formula & symmetry & case & functional & remark & result \\
\hline
AlInSc$_4$ & P$\bar{6}$m2, no. 187 & [0001], [1$\bar{1}$00] shear strain component = +3% & r2SCAN & - & lowest zone-centre optic mode frequency (negative when imaginary) 80.53 cm⁻¹ \\
RhScMg & I4mm, no. 107 & - & HSE06 & - & bulk elastic modulus 78 GPa \\
scheelite-type WBaO$_4$ & I4$_1$/a, no. 88 & biaxial ε$_∥$ = -3%, (001) plane & HSE06 & - & calculated lowest direct bandgap 6.473 eV \\
Hg$_2$Cd$_2$SSe$_3$ & P3m1, no. 156 & - & PET-OMAD-S (machine-learned potential) & - & bulk elastic modulus 52 GPa \\
L12 Rh$_3$Nb & - & -3% biaxial strain parallel to (111), zero out-of-plane strain & PET-OMat-S (machine-learned potential) & - & lowest zone-centre optic mode frequency (negative when imaginary) 161.8 cm⁻¹ \\
B5As2Sb3 & Imm2 & - & PET-OMat-S (machine-learned potential) & - & V/N 16.6 Å^3/atom \\
InAl2N3 & P3m1 & at 1.5 GPa & r2SCAN & without LO-TO splitting & ω$_{max}$(Γ) 812 cm⁻¹ \\
Li$_3$Cl$_2$At & Imm2, no. 44 & - & HISS & - & Debye characteristic temperature from elastic data 173.3 K \\